Computed values

V2Os6C in P-3m1 | r²SCAN | average volume per atom: 12.8 Å³ per atom
HfAl4C4 in P-3m1 | r²SCAN | calculated electronic band gap: 0.00 eV
FeAl(BO3)2 in R32 | r2SCAN+U | K0: 211 GPa
Ga2HfS4 in P3m1 | r2SCAN+rVV10 | modulus of rigidity (G): 22 GPa | modulus of elasticity: 55 GPa